At the PET-OMat-S (machine-learned potential) level, In2B2PAs3 (space group No. 8) shows an enthalpy of formation of 0.17 eV/atom.

At the SevenNet-0 (machine-learned potential) level, Sr3ScPt4 (space group No. 123) shows a lowest zone-centre optic mode frequency (negative when imaginary) of 26.74 1/cm.

At the r2SCAN level, W2Co3Ni3 (space group No. 155) shows an enthalpy of formation of 0.11 eV/atom.

According to r2SCAN, V2Mn3Al (space group No. 123) (remark: doubtful) has a cell length a of 3.065 Å, a c-axis lattice parameter of 8.837 Å, a crystal density of 5.874 g/cc and a mean nearest-neighbor separation of 2.597 Å.

According to r2SCAN, Pd3Ni3GeSi5 (space group No. 99) has a volume per atom of 13.1 A^3/atom.

At the vdW-DF-C09 level, Ru7Ir (space group No. 123) shows a magnetic moment of 0.45 μB per atom.

At the revTPSS level, MgLaYAl (space group No. 216) shows an average DOS within approximately ±0.4 eV of the Fermi level of 0.725 states/eV per atom.

At the r2SCAN level, Zn3STe2 (space group No. 21) shows a hole effective mass (harmonic mean over directions) of 0.348 mₑ.

At the revTPSS level, Ta2SiGe (space group No. 47) (remark: doubtful: it includes the strain energy of another functional's geometry) shows an enthalpy of formation of -0.25 eV/atom.

According to r2SCAN, ScLaSe3 (space group No. 11) has an electron effective mass m* of 0.94 mₑ.

At the BEEF-vdW level, Cr3Mg4Al4 (space group No. 8) shows a magnetic moment of 0.96 μB per atom.

At the PET-OMAD-S (machine-learned potential) level, Li2AgP (space group No. 63) shows a volume per atom of 16.2 A^3/atom.